Relaxed structures from a DFT study of Al(CH3CH(CH2)CH3)3 adsorbed on Al-terminated RuAl(100) precovered with 11.2 F per nm²

They can include metastable forms and reference structures, such as a clean host or a free molecule. Learned potentials proposed many of the starting structures, and made any amorphous part.

A slab (Al73C12F18H27Ru54, net moment 1 μB), relaxed in rev-vdW-DF2 with the first 72 atoms held:
184
Lattice="12.6974 0 0 0 12.6974 0 0 0 30" pbc="T T F"
Al 0 0 6
Al 4.233 0 6
Al 8.465 0 6
Al 2.116 2.116 6
Al 6.349 2.116 6
Al 10.581 2.116 6
Al 0 4.233 6
Al 4.233 4.233 6
Al 8.465 4.233 6
Al 2.116 6.349 6
Al 6.349 6.349 6
Al 10.581 6.349 6
Al 0 8.465 6
Al 4.233 8.465 6
Al 8.465 8.465 6
Al 2.116 10.581 6
Al 6.349 10.581 6
Al 10.581 10.581 6
Ru 2.116 0 7.496
Ru 6.349 0 7.496
Ru 10.581 0 7.496
Ru 0 2.116 7.496
Ru 4.233 2.116 7.496
Ru 8.465 2.116 7.496
Ru 2.116 4.233 7.496
Ru 6.349 4.233 7.496
Ru 10.581 4.233 7.496
Ru 0 6.349 7.496
Ru 4.233 6.349 7.496
Ru 8.465 6.349 7.496
Ru 2.116 8.465 7.496
Ru 6.349 8.465 7.496
Ru 10.581 8.465 7.496
Ru 0 10.581 7.496
Ru 4.233 10.581 7.496
Ru 8.465 10.581 7.496
Al 0 0 8.993
Al 4.233 0 8.993
Al 8.465 0 8.993
Al 2.116 2.116 8.993
Al 6.349 2.116 8.993
Al 10.581 2.116 8.993
Al 0 4.233 8.993
Al 4.233 4.233 8.993
Al 8.465 4.233 8.993
Al 2.116 6.349 8.993
Al 6.349 6.349 8.993
Al 10.581 6.349 8.993
Al 0 8.465 8.993
Al 4.233 8.465 8.993
Al 8.465 8.465 8.993
Al 2.116 10.581 8.993
Al 6.349 10.581 8.993
Al 10.581 10.581 8.993
Ru 2.116 0 10.489
Ru 6.349 0 10.489
Ru 10.581 0 10.489
Ru 0 2.116 10.489
Ru 4.233 2.116 10.489
Ru 8.465 2.116 10.489
Ru 2.116 4.233 10.489
Ru 6.349 4.233 10.489
Ru 10.581 4.233 10.489
Ru 0 6.349 10.489
Ru 4.233 6.349 10.489
Ru 8.465 6.349 10.489
Ru 2.116 8.465 10.489
Ru 6.349 8.465 10.489
Ru 10.581 8.465 10.489
Ru 0 10.581 10.489
Ru 4.233 10.581 10.489
Ru 8.465 10.581 10.489
Al 2.071 6.312 11.894
Al 4.254 8.457 11.864
Al 6.4 10.599 11.919
Al 8.474 0.021 11.96
Al 2.126 2.11 12.01
Al 6.334 2.135 11.979
Al 10.61 2.099 11.988
Al 0.003 4.184 11.979
Al 4.237 4.236 11.994
Al 8.443 4.263 11.978
Al 6.312 6.363 11.998
Al 10.555 6.357 11.972
Al 0.019 8.472 11.987
Al 8.449 8.486 12.003
Al 2.126 10.585 11.985
Al 10.618 10.574 11.988
Al 4.202 12.696 11.999
Al 12.689 12.675 12.004
Ru 8.495 2.134 13.436
Ru 0.004 6.283 13.441
Ru 2.268 8.349 13.434
Ru 4.344 10.484 13.443
Ru 6.365 12.661 13.438
Ru 0.013 2.082 13.502
Ru 4.228 2.118 13.53
Ru 10.573 4.244 13.469
Ru 2.126 4.297 13.523
Ru 6.332 4.264 13.531
Ru 4.038 6.441 13.506
Ru 8.427 6.379 13.517
Ru 10.582 8.454 13.488
Ru 6.247 8.566 13.469
Ru 8.493 10.662 13.502
Ru 10.518 12.664 13.543
Ru 0.056 10.57 13.561
Ru 2.101 12.667 13.577
Al 6.342 2.135 14.846
Al 6.282 6.402 14.841
Al 0.011 8.437 14.806
Al 2.215 10.494 14.848
Al 8.439 4.275 14.947
Al 10.552 6.367 14.93
Al 8.458 8.483 14.9
Al 4.243 12.686 14.893
Al 2.133 2.111 14.969
Al 10.602 2.161 15.012
Al 4.253 4.226 14.969
Al 10.634 10.51 14.959
Al 12.659 12.678 15.012
Al 12.654 4.16 15.056
Al 6.467 10.677 15.143
Al 8.333 0.284 15.297
Al 1.8 6.401 15.379
Al 4.336 8.4 15.643
F 9.675 1.175 16.296
F 7.097 1.44 16.304
F 11.619 3.156 16.259
F 5.615 7.164 16.342
F 0.674 7.697 16.292
F 3.014 9.634 16.254
F 7.584 11.617 16.318
F 0.955 5.074 16.357
F 3.135 7.118 16.399
F 5.52 9.698 16.366
F 4.639 12.447 16.519
F 1.886 2.146 16.642
F 8.494 4.111 16.624
F 4.222 4.357 16.645
F 10.756 6.302 16.598
F 8.243 8.672 16.561
F 10.828 10.418 16.639
F 12.374 0.071 16.832
H 2.14 12.011 17.608
H 0.482 9.991 17.817
H 9.609 11.873 17.808
H 10.261 3.122 18.221
H 3.456 11.062 18.339
H 12.689 2.256 18.442
H 12.238 4.685 18.446
H 1.822 9.023 18.481
C 2.589 11.695 18.568
Al 11.784 12.694 18.64
C 1.018 9.724 18.746
H 9.255 0.618 18.778
H 9.598 9.586 18.77
C 9.795 12.36 18.777
H 10.723 5.333 19.108
H 2.961 12.612 19.052
C 11.9 2.142 19.209
C 10.805 3.16 19.178
C 11.491 4.557 19.238
H 0.3 9.185 19.384
C 1.564 10.973 19.435
C 9.814 10.002 19.764
H 8.195 11.391 19.755
H 10.902 9.95 19.922
C 9.296 11.436 19.899
C 0.442 11.926 19.86
H 12.303 1.926 20.209
H 11.984 4.695 20.212
H 9.234 2.102 20.273
C 9.807 3.035 20.327
H 9.092 3.869 20.297
H 0.895 0.086 20.391
H 2.09 10.639 20.351
H 9.343 9.351 20.517
H 12.502 11.428 20.618
H 10.323 3.063 21.301
C 9.529 11.99 21.307
H 9.064 0.279 21.439
H 10.604 12.092 21.527
H 9.103 11.314 22.064

A slab (Al72F18Ru54), relaxed in rev-vdW-DF2 with the first 72 atoms held:
144
Lattice="12.6974 0 0 0 12.6974 0 0 0 30" pbc="T T F"
Al 0 0 6
Al 4.233 0 6
Al 8.465 0 6
Al 2.116 2.116 6
Al 6.349 2.116 6
Al 10.581 2.116 6
Al 0 4.233 6
Al 4.233 4.233 6
Al 8.465 4.233 6
Al 2.116 6.349 6
Al 6.349 6.349 6
Al 10.581 6.349 6
Al 0 8.465 6
Al 4.233 8.465 6
Al 8.465 8.465 6
Al 2.116 10.581 6
Al 6.349 10.581 6
Al 10.581 10.581 6
Ru 2.116 0 7.496
Ru 6.349 0 7.496
Ru 10.581 0 7.496
Ru 0 2.116 7.496
Ru 4.233 2.116 7.496
Ru 8.465 2.116 7.496
Ru 2.116 4.233 7.496
Ru 6.349 4.233 7.496
Ru 10.581 4.233 7.496
Ru 0 6.349 7.496
Ru 4.233 6.349 7.496
Ru 8.465 6.349 7.496
Ru 2.116 8.465 7.496
Ru 6.349 8.465 7.496
Ru 10.581 8.465 7.496
Ru 0 10.581 7.496
Ru 4.233 10.581 7.496
Ru 8.465 10.581 7.496
Al 0 0 8.993
Al 4.233 0 8.993
Al 8.465 0 8.993
Al 2.116 2.116 8.993
Al 6.349 2.116 8.993
Al 10.581 2.116 8.993
Al 0 4.233 8.993
Al 4.233 4.233 8.993
Al 8.465 4.233 8.993
Al 2.116 6.349 8.993
Al 6.349 6.349 8.993
Al 10.581 6.349 8.993
Al 0 8.465 8.993
Al 4.233 8.465 8.993
Al 8.465 8.465 8.993
Al 2.116 10.581 8.993
Al 6.349 10.581 8.993
Al 10.581 10.581 8.993
Ru 2.116 0 10.489
Ru 6.349 0 10.489
Ru 10.581 0 10.489
Ru 0 2.116 10.489
Ru 4.233 2.116 10.489
Ru 8.465 2.116 10.489
Ru 2.116 4.233 10.489
Ru 6.349 4.233 10.489
Ru 10.581 4.233 10.489
Ru 0 6.349 10.489
Ru 4.233 6.349 10.489
Ru 8.465 6.349 10.489
Ru 2.116 8.465 10.489
Ru 6.349 8.465 10.489
Ru 10.581 8.465 10.489
Ru 0 10.581 10.489
Ru 4.233 10.581 10.489
Ru 8.465 10.581 10.489
Al 8.467 0.057 11.923
Al 2.061 6.322 11.89
Al 4.23 8.461 11.855
Al 6.394 10.583 11.864
Al 2.126 2.125 12.004
Al 6.353 2.095 12.002
Al 10.609 2.113 11.977
Al 4.237 4.231 11.989
Al 12.693 4.194 11.979
Al 8.453 4.255 11.985
Al 6.307 6.369 11.995
Al 10.553 6.354 11.988
Al 0.024 8.457 11.988
Al 8.441 8.499 12.002
Al 2.153 10.566 12
Al 10.603 10.576 11.982
Al 4.232 12.692 11.99
Al 12.691 12.674 12.005
Ru 0.002 2.098 13.489
Ru 4.238 2.107 13.52
Ru 8.528 2.122 13.47
Ru 10.578 4.233 13.498
Ru 2.124 4.323 13.517
Ru 6.336 4.257 13.512
Ru 0.004 6.272 13.467
Ru 4.023 6.432 13.502
Ru 8.407 6.381 13.523
Ru 2.269 8.335 13.463
Ru 10.582 8.472 13.489
Ru 6.195 8.595 13.467
Ru 4.441 10.484 13.502
Ru 0.046 10.554 13.534
Ru 8.441 10.764 13.502
Ru 6.388 12.537 13.502
Ru 2.137 12.669 13.527
Ru 10.504 12.678 13.518
Al 6.343 2.116 14.823
Al 6.248 6.411 14.832
Al 0.002 8.447 14.819
Al 8.472 8.494 14.794
Al 2.211 10.512 14.833
Al 4.234 0.002 14.942
Al 2.131 2.114 14.931
Al 10.542 6.373 14.934
Al 0.018 12.664 14.949
Al 4.256 4.213 14.961
Al 8.433 4.272 14.952
Al 10.622 10.545 14.965
Al 10.635 2.125 15.11
Al 12.664 4.136 15.122
Al 8.32 0.326 15.417
Al 1.77 6.435 15.437
Al 6.687 10.445 15.494
Al 4.22 8.448 15.704
F 7.074 1.48 16.32
F 11.602 3.167 16.309
F 5.579 7.22 16.305
F 0.645 7.734 16.321
F 7.812 9.136 16.321
F 2.878 9.694 16.309
F 9.694 1.105 16.36
F 0.947 5.098 16.382
F 3.099 7.151 16.463
F 5.348 9.734 16.492
F 7.571 11.708 16.477
F 12.597 0.026 16.616
F 1.958 2.351 16.579
F 8.424 4.141 16.622
F 4.296 4.441 16.62
F 10.681 6.389 16.604
F 10.433 10.51 16.627
F 4.483 12.481 16.588
